Computed values

crystal; symmetry; theory; result
Sc₄HfAg₃; #123; r²SCAN; "nearest-neighbour bond length d(Sc–Ag) 2.95 Å; nearest-neighbour bond length d(Sc–Hf) 3.18 Å"
Ag₂BiZnF₈; #10; r²SCAN; "elastic constant C44 11.7 GPa; elastic constant C55 21.4 GPa; elastic constant C66 27.8 GPa; elastic constant C15 -6.5 GPa; elastic constant C25 0.7 GPa; elastic constant C35 0.9 GPa"
Ca2SnTe3; P-3m1; r2SCAN+rVV10; "computed smallest direct gap 1.57 eV; computed band gap with SOC 1.35 eV"
Ti₂₀Ge₉Sb₃; #6; r²SCAN; formation energy from the elements -0.68 eV atom⁻¹
CaYNi₂In₄; #38; r²SCAN; "average atomic basin volume of calcium from Bader analysis 14.1 Å3; average atomic basin volume of yttrium from Bader analysis 17.1 Å3; average atomic basin volume of nickel from Bader analysis 18.4 Å3; average atomic basin volume of indium from Bader analysis 24.8 Å3"
MgPTe3; R-3; r2SCAN+rVV10; average volume per atom 30.0 A^3/atom
Li₃NpSb₂Se₆; #12; r²SCAN; "conduction-band effective mass along b 0.50 mₑ; electron effective mass me* at 3° from a 0.51 mₑ; me* (3° from c*) 5.3 mₑ"
Cs₂SCl₄; #139; r2SCAN+rVV10; formation energy from the elements -1.44 eV atom⁻¹
Tl₂YGaCl₆; #148; r2SCAN+rVV10; electron effective mass m* 0.73 mₑ
W3MoSe6S2; P3m1; r2SCAN+rVV10; average volume per atom 20.0 A^3/atom
NiRuAs; F-43m; r²SCAN; "CIELAB lightness L* 77; CIELAB a* (+ red, − green) 1; yellowness (b*) 9; chroma in the CIE L*a*b* colour space 9"
LaAgP₂Se₆; #163; r2SCAN+SOC; "valence-band spin splitting Δv 0.00 meV; spin-splitting coefficient αVB 0.00 eV Å; spin splitting ΔCB 0.00 meV; spin-splitting strength α in the conduction band 0.00 eV Å"
Ba₃FeO₅; #62; HSE06; computed band gap 1.41 eV
Y2PtAl8; P4/mmm; r²SCAN; "plasma frequency ωp 4.92 eV; rms Fermi velocity ⟨v_F²⟩^(1/2) 7.83 ×10⁵ m/s; product of resistivity and mean free path 16.7 ×10⁻¹⁶ Ω m²; minimum plasma frequency 2.98 eV; highest plasma frequency ωp in any direction 5.64 eV; electrical resistivity times electron mean free path (ρ·λ) for transport along the best axis 13.1 ×10⁻¹⁶ Ω m²"
CaLa₂Pd; #63; r²SCAN; "modulus of the lanthanum nuclear quadrupole coupling e²Qq/h 34.8 MHz; position of the highest-frequency peak in the lanthanum NQR spectrum 6.82 MHz; Vzz(Pd) 8.13 ×10²¹ V/m²; quadrupole asymmetry parameter for palladium 0.92; modulus of the palladium nuclear quadrupole coupling e²Qq/h 130 MHz; position of the highest-frequency peak in the palladium NQR spectrum 34.8 MHz"
Sc₂Ti₂C₃; #12; r²SCAN; average interband dielectric loss factor ε″ over the 800–2500 nm band 21